Calculated properties

Crystal, Space group, System, Functional, Remark, Result
transition state for the gas-phase addition reaction MoO2Br2 + HCl → MoO(OH)Br2Cl, -, on the S = 0 spin surface, ωB97X-D3(BJ), -, magnitude of the imaginary frequency 915 cm-1; total Hirshfeld charge on the first reactant's atoms 0.17 e
low-density non-crystalline InGaZnO4 (mass density 5.24 g/cm³), -, "Ga atom (neighbours O at 1.84, 1.88 and 1.91 Å; nearest metal Zn at 2.68 Å; 1.57 Å from the defect) with the most spin in its sphere at an O vacancy (charge +1; the missing O was bonded to 1 In, 1 Ga and 1 Zn; nearest metals Ga at 1.6 Å, Zn at 2.4 Å, In at 3.3 Å, Zn at 3.3 Å and Zn at 3.4 Å)", LAK on r2SCAN geometries, a learned potential made the glass; this form is never the stable one in HSE06, net s spin on the atom (in its PAW sphere) 0.131 electrons; net p spin on the atom (in its PAW sphere) 0.109 electrons; net d spin on the atom (in its PAW sphere) 0.005 electrons
the Σ7 (321)[-111] symmetric tilt grain boundary in bcc Fe, -, -, r2SCAN, r2SCAN probably overstates its magnetism, shortest Fe-Fe distance 2.33 Å
rupture of the Si–N linkage upon HF2⁻ attack on Si(NHSiH3)F2–NHSiH3 (a molecular model of silicon nitride) in aqueous media, -, "associative attack at 1 molar etchant, with 3 more water molecules included explicitly", LC-ωPBE-D3(BJ)/SMD//B3LYP-D4, this method missed its lab check; the change with temperature is unreliable; ωB97M-V's Si-N barriers are far below those from measured etch rates, "log10 of the Eyring rate per bond in s⁻¹ (80 °C, 1 mol/L of etchant) 6.3"
Si(100) 2×1 with both atoms of every dimer bearing one Cl, -, "etch step (*Si)2(*SiCl)GeCl + Cl2(g) → (*Si)2GeCl2 + *SiCl2 (Cl2 breaking the Ge-Si dimer bond; Ge in place of the reacting Si atom), 1.18 nm² supercell", RPBE//r2SCAN+rVV10, not checked against measurements, "adsorption energy before reaction (negative if bound) 0.12 eV; reaction energy (from the separated reactants to the product) 0.26 eV; reaction energy (from the separated reactants to the product, at the best site found) 0.07 eV"
"Pca2_1 HfO2:V with 12.5% V and 3.12% charge-compensating vacancies, both on the cation sublattice", -, "zero stress, single Hf27V4O64 SQS, single domain, axis 1 ∥ long axis, axis 3 ∥ P (fluorite reference)", r2SCAN+rVV10, -, clamped-ion piezoelectric constant e33 0.53 C/m²; internal-strain part of the piezoelectric constant e33 -2.06 C/m²; clamped-ion elastic constant C33 444 GPa
reaction Ti(N(CH3)2)2* → Ti(N(CH3)2)* + N(CH3)2* on Al-terminated Al3Ti(110), -, -, rev-vdW-DF2, this method missed its lab check, activation barrier from the adsorbed reactant 1.03 eV
hexagonal La2O3, P-3m1, "N on O's site next to interstitial H, charge 0, at a 6-fold site of O, C3v symmetry", RPBE at r2SCAN's lattice, -, distance H···O (to the nearest acceptor that the defect's H faces) 2.549 Å; bond length N-H (at the defect) 1.029 Å
α-cristobalite SiO2(101) with 4.9 single silanols per nm², -, "band of the rock of CH3 bonded to N (mixed with the C-C stretch of CH bonded to two C and Hf; the 2nd highest in wavenumber of 3 such; 3 modes per cell) at the reacting site after the step O-H* + HfCp(NMe2)3 → O-Hf(C5H5)(NMe2)2* + HNMe2, 1.6 nm² cell", r2SCAN+rVV10, not checked against measurements; the product may have lower forms, "infrared intensity (per cell, field normal to the surface) 22 km/mol"
wurtzite ZnO with Mg on 8.33% of the cation sites, -, "stress-free, one quasi-random Zn44Mg4O48 cell", LDA, not checked against measurements, longitudinal sound speed along c at open circuit 6.65 km/s
"Ge(100)-(2×1), with one H on each dimer atom", -, "band of the skeletal bend at Ge bonded to three Ge and N (mixed with the torsion of CH3 bonded to N; motion of the slab's own bonds; one mode per cell) at the reacting site after the step Ge-H* + SiMe3(NMe2) → Ge-NMe2* + SiHMe3, 1.3 nm² cell", PBEsol, the product may have lower forms, harmonic wavenumber 288 cm-1
OH-terminated amorphous HfO2 (6.7 OH nm⁻²), -, "reaction O-H* + HfCp(NMe2)3 → O-Hf(C5H5)(NMe2)2* + HNMe2 (HfCp(NMe2)3 = (cyclopentadienyl)tris(dimethylamido)hafnium) at a full inhibitor layer of iodoethane (bound by EtI → C2H5* + I*; 1.7 per nm²), 1.19 nm² periodic slab, gas held at 10 Pa", transition-state theory on ωB97M-V//r2SCAN+rVV10, "not checked against measurements; a spectator ligand has slipped on or left its metal; from a constrained structure, not a true saddle; one patch of a glass that a learned potential made; with estimated vibrations", "log10 of the net rate per site in s⁻¹, ignoring competing reactions (150 °C) -3.0; log10 of the net rate per site in s⁻¹, ignoring competing reactions (250 °C) -3.8; log10 of the net rate per site in s⁻¹, ignoring competing reactions (350 °C) -4.3"
free-standing (100)-cut slab of Pbca TiO2 (brookite) containing 6 layers of metal atoms, -, "1 O replaced with 1 NH per face per 28 Å² surface unit cell, indices based on a 9.2 × 5.4 × 5.1 Å unit cell", one-shot HSE06 on r2SCAN+rVV10 orbitals and geometries, not checked against measurements; sensitive to the arrangement of H; one-shot gaps come out too wide in this compound; the k-mesh can miss a band edge, electron affinity (mean of both faces) 3.49 eV; computed band gap (counting any surface states) 3.54 eV
Ga dangling bond with two As and one O back-bond near the Al2O3/Ga-terminated GaAs(001) interface, -, "0.8 Å into the GaAs from interface 1, the upper cation-terminated (001) face of GaAs against Al2O3, total charge 0, reaction: Ga-H → bare Ga + H in a nearby bond", RPBE, one path at one site in one model; the bonds that change differ from those named; a higher saddle may be missing; not checked against measurements, forward barrier 1.97 eV; reverse barrier 0.64 eV
rupture of the Si–N linkage upon OH⁻ attack on Si(NH2)F2–NHSiH3 (a molecular model of silicon nitride) in aqueous media, -, "3 additional explicit water molecules, 1 M etchant, associative pathway, not the lowest path found", r2SCAN-D4/SMD//B3LYP-D4, this method missed its lab check; ωB97M-V's Si-N barriers are far below those from measured etch rates, Gibbs energy barrier at 25 °C (largest rise from the reactants or any minimum reached first) 47.7 kJ/mol
gaseous sulfur dioxide (SO2), -, "S atom (bonded to 2 O), isolated molecule", r2SCAN+rVV10, -, bond length S-O 1.44 Å
surface reaction CH3C(CH2)CH3(a) → CH3C(CH2)CH2(a) + H(a) on the N termination of ε-TaN(10-11), -, -, rev-vdW-DF2, not checked against measurements, reaction energy (each species adsorbed separately) -0.63 eV
amorphous In-Ga-Zn-O (In:Ga:Zn = 2:2:1), -, "O atom (bonded to 2 In and 1 Ga; 3.53 Å from the defect) at interstitial H (charge +1; as a hydroxyl; nearest metals Ga at 2.5 Å, Ga at 2.5 Å, In at 2.6 Å, Ga at 2.7 Å and In at 3.1 Å)", r2SCAN, "not checked against measurements; a learned potential made the glass; without the cell's charged background, about 0.2 eV higher per unit of positive charge; with the core hole its sign may differ", initial-state O 1s binding-energy shift (relative to its element's mean in the defect-free film) -0.51 eV; initial-state O 1s binding-energy shift (relative to the same atom without the defect) 0.18 eV
N_O defect in a-In-Ga-O (In/Ga = 1/2), -, "fourfold oxygen site, Ga–O bonds of 1.88, 1.94, 2.03 and 2.07 Å before substitution, ε_F at the CBM, ½N2 and ½O2 as references", HSE06, "a learned potential made the glass; not checked against measurements, and a related check on crystals missed; a single hole may be bound too weakly; one site in one model", formation energy (charge 0) 5.23 eV
bare Cu(111) surface, -, "reaction AlMe2(OiPr) → C5H12AlO* + H* (by C-H scission; AlMe2(OiPr) = isopropoxodimethylaluminium), surface cell area 0.88 nm²", rev-vdW-DF2//r2SCAN+rVV10, r2SCAN+rVV10 missed its lab check on barriers, activation barrier (from the adsorbed state) 0.79 eV; transition-state energy (relative to the separated reactants) -0.35 eV
gaseous In(hmds), -, name: (bis(trimethylsilyl)amido)indium, ωB97M-V//ωB97X-D3(BJ), -, N 2p share of the orbital emptied by vertical ionization 32 %; In 5s share of the orbital emptied by vertical ionization 32 %; In 5p share of the orbital emptied by vertical ionization 16 %; C 2p share of the orbital emptied by vertical ionization 9 %; root-mean-square radius of the orbital emptied by vertical ionization 2.3 Å
"MoCl5 adsorbate on a fluorinated α-Al2O3(0001) slab, 15.3 bridging F atoms/nm²", -, "molecular adsorption, coverage 0.73 nm⁻²", HSE06-D3//r2SCAN+rVV10, not checked against measurements, adsorption energy (negative if bound) -0.63 eV
Ge–O bond cleavage in Ge(OH)3-OGe(OH)3 (a cluster model of GeO2) by HF in aqueous solution, -, "associative attack at 1 molar etchant, with 3 more water molecules included explicitly", ωB97M-V/C-PCM//B3LYP-D4, this method missed its lab check; the change with temperature is unreliable, "log10 of the Eyring rate per bond in s⁻¹ (80 °C, 1 mol/L of etchant) 6.0"
gas-phase reaction Sn(NEtMe)4 → SnH(NEtMe)3 + MeN=CHMe, -, -, PBE0-D3(BJ), -, magnitude of the transition state's imaginary frequency 768 cm-1; C-H distance in the transition state (breaking bond) 1.776 Å; Sn-N distance in the transition state (breaking bond) 2.266 Å; Sn-H distance in the transition state (forming bond) 1.956 Å
am-In2O3, -, "In atom (bonded to 5 O; 3.96 Å from the defect) (the higher in coupling of 2 such) at an O vacancy (charge 0; the missing O was bonded to 3 In; nearest metals In at 1.9 Å, In at 2.4 Å, In at 3.1 Å, In at 3.7 Å and In at 3.8 Å)", LAK on r2SCAN geometries, "such values missed their lab check, which had only other elements; a learned potential made the glass; the structure isn't a minimum in HSE06; it may ionize in a larger cell; includes a lasting rearrangement of the glass", quadrupole coupling C_Q of ¹¹⁵In 282 MHz
amorphous In-Ga-Zn-O (In:Ga:Zn = 4:1:1), -, "O atom (bonded to 4 In; 3.12 Å from the defect) at an O vacancy holding one H (charge -1; as H on metal; the missing O was bonded to 2 In and 1 Ga; nearest metals In at 1.7 Å, In at 1.8 Å, In at 2.1 Å, In at 3.0 Å and In at 3.6 Å)", r2SCAN, "such values missed their lab check; a learned potential made the glass; it may ionize in a larger cell; metals trap two of the electrons, and in HSE06 such forms are almost never as stable as charge +1", quadrupole coupling C_Q of ¹⁷O -3.02 MHz; field-gradient asymmetry η 0.51
an O vacancy near the interface of Hf0.5Zr0.5O2/SiO2 on Si(001), -, "1.8 Å into the amorphous Hf0.5Zr0.5O2 from interface 3, the second interface of SiO2 with Hf0.5Zr0.5O2, at a site bonded to 1 Hf + 1 Si, Fermi level at the VBM of Si, against O2 molecules", HISS, one site in one model; not converged with the cell's size; not checked against measurements, formation energy (charge +1) 7.29 eV
free-standing 2H-WS2 monolayer with Sb at the S site, -, -, r2SCAN+rVV10, -, most stable charge with Fermi level in mid gap -1 e
wurtzite-type AlN with lutetium substituted on 8.33% of the cation sites, -, "single-domain, fully relaxed Al44Lu4N48 supercell, one special quasi-random structure", HSE06, not checked against measurements, "piezoelectric constant e33 1.73 C/m²; piezoelectric constant e31 -0.65 C/m²; piezoelectric constant e15 -0.31 C/m²; piezoelectric constant e31,f of a clamped film -1.28 C/m²"
"breakup of surface-bound SiH3Br into surface-bound SiH2Br and H fragments on (021)-oriented, Si-terminated C49 TiSi2 (crystal axes chosen so that a < c < b)", -, -, harmonic transition-state theory on RPBE//rev-vdW-DF2, the saddle has no imaginary mode on a rigid slab, "log10 of the backward rate constant in s⁻¹ (300 °C, per site at unit coverages) 3.4; log10 of the reaction probability per collision from the gas (300 °C) -7.6"
aqueous ligand substitution [Zr(OH)4(H2O)2] + H3PO4 → [Zr(HPO4)(OH)2(H2O)3] + H2O, -, "ligand, in any protonation state: phosphate", DLPNO-CCSD(T)/CBS//B3LYP-D4 plus ωB97M-V/SMD solvation with no outer waters, "not checked against measurements, and ωB97M-V/SMD's mean absolute error on binding constants is 8.1 log units", log10 of the equilibrium constant at 25 °C 11.8
*CH3CH2C(O)CHCCHC → *CH3CH2C(O)CHCCC + *H over Ir(211), -, -, optB88-vdW//rev-vdW-DF2, the same calculation in rev-vdW-DF2 missed its lab check, activation barrier from the adsorbed reactant 1.02 eV